Computed values

Within r2SCAN+rVV10 and r2SCAN, ZnSb2F12 [P-1] is found to have a strongest Raman line of 628 cm-1, a strongest Raman line percent of area of 40, a strongest Raman line efficiency of 70 ×10⁻⁹ per cm per sr, a total Raman efficiency of 180 ×10⁻⁹ per cm per sr and a mean electronic permittivity of 2.23.

monoclinic Mg₂ZrO₄ [C2/m] (calculated at 600 K) was studied in r²SCAN, where its lattice thermal conductivity (a) equals 4.3 W/(m K), its lattice thermal conductivity (b) equals 7.8 W/(m K) and its lattice thermal conductivity (c) equals 5.6 W/(m K).

Electrons in WCoB [Pnma] was studied in HSE06 with spin–orbit coupling, where its highest power factor over relaxation time (300 K) equals 0.79 ×10¹⁰ W/(m K² s), its highest power factor over relaxation time (600 K) equals 2.2 ×10¹⁰ W/(m K² s) and its highest power factor over relaxation time (900 K) equals 2.6 ×10¹⁰ W/(m K² s).

Within r²SCAN, monoclinic CsHSO₄ (caesium hydrogen sulfate) [P2₁/c] is found to have an electron Frohlich coupling of 4.33, an electron polaron binding of 145 meV, an electron polaron mass of 1.4 m_e, a hole Frohlich coupling of 27.9 and a mean longitudinal polar phonon of 31 meV.

Within r2SCAN with spin–orbit coupling, tetragonal Nb₂Rh₂GaSb [I4̄2d] (remark: The undoped crystal's own electrons and holes change the coefficient by 10 μV/K or more up to 10¹⁸ per cm³ at 600 K and up to 10¹⁹ at 900 K, and the second set's often at heavier doping and lower temperature too. Those values, of which some even have their sign reversed, hang on the gap, and on giving electrons and holes the same relaxation time. HSE06 gives these bands a gap of 0.91 eV) is found to have a undoped Seebeck coefficient with scattering by density of states (300 K) of -605 μV/K, a undoped Seebeck coefficient with scattering by density of states (600 K) of -299 μV/K and a undoped Seebeck coefficient with scattering by density of states (900 K) of -234 μV/K.

YNi3Al9 [R32] was studied in r²SCAN, where its resistivity at 300 K (a) equals 12 μΩ cm and its resistivity at 300 K (c) equals 14 μΩ cm.

Hg2SiTe4 [I-4] was studied in r2SCAN+rVV10, where its rms displacement along one axis at 298 K (Hg) equals 0.160 Å, its rms displacement along one axis at 298 K (Si) equals 0.112 Å and its rms displacement along one axis at 298 K (Te) equals 0.122 Å.

Within HSE06 with spin–orbit coupling, holes in In2Ti2O7 [C2/m] is found to have a highest power factor over relaxation time (300 K) of 36 ×10¹⁰ W/(m K² s), a highest power factor over relaxation time (600 K) of 47 ×10¹⁰ W/(m K² s) and a highest power factor over relaxation time (900 K) of 50 ×10¹⁰ W/(m K² s).

Within r²SCAN, tetragonal Mn₂As (dimanganese arsenide) [P4/nmm] is found to have a highest phonon frequency of 267 cm-1, a mean phonon frequency of 159 cm-1, a Debye temperature of the mean phonon frequency of 305 K, a widest phonon gap of 0 cm-1, a zero point energy of 29.6 meV/atom and an isochoric specific heat at 298 K of 0.384 J/(g K).

Electrons in the conduction band of monoclinic Th₂Re₂Si₂C [C2/m] was studied in HSE06 with spin–orbit coupling, where its Seebeck coefficient at 300 K (doping 1e+18 per cm³) equals -16 μV/K, its Seebeck coefficient at 300 K (doping 1e+19 per cm³) equals -16 μV/K, its Seebeck coefficient at 300 K (doping 1e+20 per cm³) equals -20 μV/K and its Seebeck coefficient at 300 K (doping 1e+21 per cm³) equals -25 μV/K.

Within r²SCAN, tetragonal La₂Hf₂O₅Se₂ [I4/mmm] (calculated at 600 K) is found to have a median speed (heat carriers along the best direction) of 2.0 km/s and a median lifetime (heat carriers along the best direction) of 6.5 ps.

monoclinic OsSbSe [P2₁/c] (calculated at 600 K) was studied in r²SCAN, where its median free path (heat carriers) equals 40 nm, its median speed (heat carriers) equals 2.7 km/s and its median lifetime (heat carriers) equals 15 ps.

Within r²SCAN, rhombohedral LiBa₃SbO₆ [R3̄c] is found to have an isochoric specific heat at 298 K of 0.364 J/(g K).

Within r²SCAN, the Zn 2p XPS peak of alpha-zinc diphosphide (reference: zinc, in space group 194) is found to have a binding energy from the valence band top of 1021.15 eV, a binding energy shift of -0.65 eV, an initial state part of the shift of -1.19 eV and a screening part of the shift of 0.55 eV.

Electrons in the conduction band of hexagonal NaSrAs [P6̄2m] was studied in HSE06 with spin–orbit coupling, where its highest power factor over relaxation time (with a coefficient of at least 100 microvolt per K, 300 K) equals 1.5 ×10¹⁰ W/(m K² s), its highest power factor over relaxation time (with a coefficient of at least 100 microvolt per K, 600 K) equals 3.9 ×10¹⁰ W/(m K² s) and its highest power factor over relaxation time (with a coefficient of at least 100 microvolt per K, 900 K) equals 12 ×10¹⁰ W/(m K² s).

Within r²SCAN, monoclinic La₂YInO₆ [P2₁/c] (calculated at 300 K) is found to have a frequency below which heat is carried (50%) of 48 cm-1 and a frequency below which heat is carried (90%) of 194 cm-1.